Simulation summary

vacancy of O at the head-to-tail 90° domain wall on (011) in polar orthorhombic (Pca21) Hf0.5Zr0.5O2, a twin that exchanges b and c, by the operation (a,c,b), cations ordered in planes that alternate along a, charge 0, defect at (0.25, 0.75, 0.75) of the non-polar parent's cell, 3-fold O site, one defect per 75 Å² of wall by r2SCAN on r2SCAN+rVV10 geometries (remark: not checked against measurements) -> magnitude of the energy change of the defect from one domain to the other 0.000 eV
amorphous InGaZnO_x (In/Ga/Zn molar ratio 5/1/3), Ga atom (bonded to 4 O; 3.26 Å from the defect) at an O vacancy (charge 0; the missing O was bonded to 2 In, 1 Ga and 1 Zn; nearest metals In at 1.7 Å, In at 1.9 Å, Zn at 2.6 Å, Ga at 3.2 Å and Ga at 3.3 Å) by r2SCAN (remark: such values missed their lab check; a learned potential made the glass) -> NQCC C_Q for Ga-71 21.0 MHz, electric field gradient asymmetry parameter 0.75
gas-phase ligand exchange between Zr(N(CH₃)₂)4 and Al(CH₃)₃ yielding Zr(N(CH₃)₂)3(CH₃) and Al(N(CH₃)₂)(CH₃)₂ by collision-limit rate theory on r2SCAN-D4//ωB97X-D3(BJ) (remark: not checked against measurements; no saddle was found, and the real rate may be far lower; the pair may be trapped as a complex) -> upper bound on log10 k_HPL at 100 °C (k in cm³/molecule/s) -10.6, upper bound on log10 k_HPL at 200 °C (k in cm³/molecule/s) -10.3, upper bound on log10 k_HPL at 300 °C (k in cm³/molecule/s) -10.1, upper bound on log10 k_HPL at 400 °C (k in cm³/molecule/s) -10.0
platinum dialuminide (space group Fm-3m, #225), substitutional Ga on the Al site, rich limits set by the pure elements or spontaneous vacancies, ignoring other compounds by r2SCAN (remark: not checked against measurements) -> defect formation energy of dissolved Ga, Pt-rich chemical potentials, bulk Ga reference -0.98 eV, defect formation energy of dissolved Ga, Al-rich chemical potentials, bulk Ga reference 0.47 eV
first transition state in the aqueous cleavage of the Ge-Ge bond of GeH2(GeH3)-GeH3 (a cluster model of germanium) by water, 4 further explicit waters, in pure water, direct path with no adduct; at this point: Ge-O forms, Ge-Ge breaks and 2 H transfers by ωB97M-V/SMD//B3LYP-D4 -> WBI of the Ge–Ge bond to the leaving group 0.35, central Ge atomic charge (IAO) 0.55 e, IAO atomic charge on the departing Ge atom -0.28 e, forming-bond Ge–O Wiberg index 0.52
dissociation of adsorbed CH₃CHCH₂ into adsorbed CH₃CHCH and H on Si/Ti-terminated C54 TiSi₂(131) (a < b < c setting) by RPBE//rev-vdW-DF2 -> E_a from the adsorbed reactant 1.10 eV, energy of the activated complex relative to the reactant in the gas phase 0.66 eV
gaseous SiF2(OtBu), name: (tert-butoxo)difluorosilicon by G0W0@ωB97X-D3(BJ)//ωB97X-D3(BJ) (remark: not checked against measurements) -> electron binding energy of occupied level 13, numbered downward from the highest with degenerate levels taken together 16.0 eV, electron binding energy of occupied level 14, numbered downward from the highest with degenerate levels taken together 16.2 eV, electron binding energy of occupied level 15, numbered downward from the highest with degenerate levels taken together 16.3 eV, electron binding energy of occupied level 16, numbered downward from the highest with degenerate levels taken together 16.4 eV, electron binding energy of occupied level 17, numbered downward from the highest with degenerate levels taken together 16.6 eV, electron binding energy of occupied level 18, numbered downward from the highest with degenerate levels taken together 17.1 eV
Si–N bond cleavage by H₃PO₄ together with H₃O⁺ in the silicon nitride cluster model Si(OH)₃-NH₂ in aqueous solution, 3 further explicit waters, etchant at 1 mol/L, its parts already together, associative path by ωB97M-V/C-PCM//B3LYP-D4 (remark: this method missed its lab check; the change with temperature is unreliable; ωB97M-V's Si-N barriers are far below those from measured etch rates) -> log10(k_Eyring/s⁻¹) per bond at 80 °C with 1 mol/L pre-associated etchant 8.9, log10(k_Eyring/s⁻¹) per bond at 160 °C with 1 mol/L pre-associated etchant 9.4
monoclinic ZrO2 (space group P21/c), C on O's site, on the O site with 4 Zr neighbours at a mean 2.21 Å, net spin 0 μB at charge 0 and 1 μB at charge -1, in a metastable form at charge 0 by HSE06 (remark: one charge is never the lowest (negative U); a lower electronic state was found; such values missed their lab check) -> E(q = 0, R_eq of q = -1) − E(q = 0, R_eq of q = 0) 1.64 eV
S_O near the a-HfO₂/monolayer WS₂ interface, 1.3 Å into the amorphous HfO2 from interface 1, at a site bonded to 3 Hf by HSE06+D3(BJ) (remark: one site in one model; includes a wider rearrangement of the stack; this method missed its lab check) -> E_t − E_V (+2/0, ML WS₂) 0.66 eV, adiabatic (+2/0) trap level below the monolayer WS₂ conduction band 1.41 eV, defect level (+2/0) above E_V of a-HfO₂ 1.93 eV, E_C − E_t (+2/0, a-HfO₂) 3.63 eV
aqueous Si-O scission with HF as the etching species (Si(OH)F₂-OSiH₃ cluster for SiO₂), 2 further explicit waters, etchant at 1 mol/L, associative path by PBE0-D3(BJ)/SMD//B3LYP-D4 (remark: this method missed its lab check) -> Gibbs free energy barrier at 25 °C (largest rise from the reactants or any preceding minimum) 38.8 kJ/mol, log10 k (Eyring, per bond, k in s⁻¹, 25 °C, 1 M etchant) 6.0
corundum (alumina), complex of substitutional Si on the Al site and substitutional La on the Al site, charge 0, spin 1/2, about C1 symmetry, nucleus: O with 1 Si at 1.72 Å and 3 Al at 1.92 to 2.09 Å, 1.72 Å from the atom with the most spin by r2SCAN on HSE06 geometries (remark: this charge is never the stable one) -> ∫(ρ↑ − ρ↓) dV over the atom's Voronoi cell 0.039 electrons
sinoite (disilicon dinitride oxide), complex of an O vacancy and substitutional C on the N site, in its lowest form at each charge by r2SCAN (remark: not checked against measurements) -> (+1/0) donor level above the valence band 1.19 eV, pressure coefficient of the (+1/0) charge transition level with respect to the valence band edge -82 meV/GPa, ∂(E_CBM − ε(+1/0))/∂P 149 meV/GPa
amorphous Ga-Zn-O with Ga:Zn = 5:1, O atom (bonded to 2 Ga and 1 Zn; 2.88 Å from the defect) at an O vacancy (charge 0; the missing O was bonded to 3 Ga; nearest metals Ga at 1.5 Å, Ga at 1.6 Å, Ga at 2.1 Å, Ga at 3.6 Å and Ga at 3.7 Å) by r2SCAN (remark: such values missed their lab check; a learned potential made the glass) -> NQCC C_Q for ¹⁷O 5.59 MHz, electric field gradient asymmetry parameter 0.22
monoclinic gallium oxide, complex of substitutional Zn on the Ga site and substitutional Be on the Ga site, in its lowest form at each charge by HSE06 (remark: not checked against measurements) -> (0/−1) acceptor level above the valence band 1.43 eV, pressure coefficient of the (0/-1) charge transition level with respect to the valence band edge -26 meV/GPa, ∂(E_CBM − ε(0/-1))/∂P 72 meV/GPa
amorphous In-Zn-O with In:Zn = 1:3, In atom (bonded to 5 O; 3.71 Å from the defect) at an O vacancy (charge +2; the missing O was bonded to 1 In and 3 Zn; nearest metals Zn at 2.2 Å, Zn at 2.2 Å, In at 2.6 Å, Zn at 2.6 Å and Zn at 3.5 Å) by r2SCAN (remark: such values missed their lab check, which had only other elements; a learned potential made the glass) -> ¹¹⁵In C_Q 163 MHz, electric field gradient asymmetry parameter 0.55
amorphous In-Ga-Zn oxide (In:Ga:Zn = 5:1:6), Zn atom (bonded to 4 O; 3.77 Å from the defect) at an O vacancy holding one H (charge +1; as H on metal; the missing O was bonded to 2 In and 1 Ga; nearest metals Ga at 1.8 Å, In at 2.5 Å, In at 2.5 Å, Zn at 3.2 Å and In at 3.6 Å) by r2SCAN (remark: such values missed their lab check; a learned potential made the glass) -> C_Q(⁶⁷Zn) -20.9 MHz, electric field gradient asymmetry parameter 0.40
beta-silicon nitride, substitutional Pb on the Si site, neutral, 1e20 defects/cm³, 300 K, relaxation-time approximation by PBEsol (partly with r2SCAN force constants) + T-matrix and Boltzmann transport (remark: the same calculation in r2SCAN missed its lab check; this method makes the pure crystal's conductivity far too high) -> frequency below which phonons contribute 50% of κ_L 5.9 THz, MFP below which phonons contribute 50% of the lattice thermal conductivity 32 nm
O vacancy in the near-interface region of SiO₂ on polar-face 4H-SiC, 3.5 Å into the amorphous SiO2 from interface 1, the Si face, (0001), of 4H-SiC against SiO2, total charge +1, reaction: Si-H-Si → Si-Si + H on a nearby anion by HSE06 + transition-state theory with a kT/h prefactor (remark: one path at one site in one model; the products have a lower arrangement; not checked against measurements) -> zero-point-corrected log10 of the reverse reaction rate in s⁻¹ at 125 °C -5.7, zero-point-corrected log10 of the reverse reaction rate in s⁻¹ at 400 °C 2.1
α-gallium nitride, complex of substitutional Ca on the Ga site and substitutional Be on the Ga site, charge -1, spin 1/2, about C1 symmetry, nucleus: Be with 4 N at 1.79 to 1.81 Å, part of the defect, 1.8 Å from the atom with the most spin by DD-PBE0 on HSE06 geometries -> isotropic hyperfine coupling constant for ⁹Be 4.39 MHz, ⁹Be dipolar HFC constant A_dip (A∥ = A_iso + 2A_dip) -0.97 MHz, quadrupole interaction constant eQV_zz/h for ⁹Be 0.36 MHz, ∫(ρ↑ − ρ↓) dV over the atom's Voronoi cell -0.007 electrons
diamond-cubic germanium (space group Fd-3m, #227), interstitial Mn, at the measured lattice, charge +1, spin 2, about C3v symmetry, nucleus: Mn with 10 Ge at 2.46 to 2.89 Å, part of the defect and with the most spin by HSE06 (remark: transition-metal guests' couplings missed their lab check; the orbital term is left out, and may be large) -> manganese-55 hyperfine tensor eigenvalue closest to zero -94.0 MHz, manganese-55 hyperfine tensor eigenvalue with the second-largest absolute value -94.0 MHz, A(⁵⁵Mn) principal value of largest magnitude -140 MHz, core-polarisation part of the ⁵⁵Mn Fermi contact term -238 MHz
amorphous In-Zn-O with In:Zn = 1:1, O atom (neighbours Zn at 1.95 Å (which has 4 O), Zn at 1.96 Å (4 O), In at 2.10 Å (3 O), In at 2.51 Å (5 O); 2.86 Å from the defect) at an O vacancy (charge 0; the missing O was bonded to 1 In and 2 Zn; nearest metals In at 1.2 Å, Zn at 1.8 Å, Zn at 1.8 Å, In at 3.4 Å and Zn at 3.5 Å), 1 eV broadening, energy scale calibrated to ZnO's measured peak by r2SCAN with a full core hole (remark: such values missed their lab check; a learned potential made the glass) -> rising-edge energy at 0.25 Mb in the O K-edge absorption spectrum 531.57 eV, normalized first moment of the O K-edge XAS spectrum over 528–548 eV 538.45 eV, oxygen K-edge absorption peak energy (1st of 5 peaks) 532.7 eV, position of the 2nd of 5 oxygen K-edge absorption peaks 534.5 eV, energy position of peak 3 of 5 in the O K-edge absorption spectrum 537.1 eV, O K-edge XANES peak energy (peak 4 of 5) 543.6 eV
hydroxylated bixbyite In₂O₃(111) with 3.4 bridging OH/nm², reaction O-Ga(NMe2)2* + H2O → O-Ga(NMe2)(OH)* + HNMe2 (co-reactant's ligand exchange; following O-H* + Ga(NMe2)3 → O-Ga(NMe2)2* + HNMe2; the grafted Ga is bonded to two O of the surface), 1.78 nm² cell by transition-state theory on RPBE//r2SCAN+rVV10 (remark: r2SCAN+rVV10 missed its lab check on barriers; a higher saddle may lie on the way; the barrier may be largely the molecule's release from another site) -> log10(rate/s⁻¹) per free site from the gas at 1 Torr, 300 °C -4.8, log10(rate/s⁻¹) per free site from the gas at 1 Torr, 400 °C -3.7, log10 k_ads→TS (k in s⁻¹) at 100 °C -4.9, log10 k_ads→TS (k in s⁻¹) at 200 °C -1.1, log10 k_ads→TS (k in s⁻¹) at 300 °C 1.5, log10 k_ads→TS (k in s⁻¹) at 400 °C 3.2
rock salt magnesium oxide, complex of substitutional F on the O site and substitutional B on the Mg site, charge 0 by r2SCAN -> O Bader charge averaged over 2 atoms located 2.2 Å from the center of the defect -1.69 e, Mg Bader charge averaged over 2 atoms located 2.3 Å from the center of the defect 1.66 e, Mg Bader charge averaged over 2 atoms located 2.5 Å from the center of the defect 1.67 e, O Bader charge averaged over 2 atoms located 2.6 Å from the center of the defect -1.64 e, Bader partial charge q on one magnesium atom lying 3.2 Å from the defect center 1.65 e, Bader partial charge q on one oxygen atom lying 3.3 Å from the defect center -1.64 e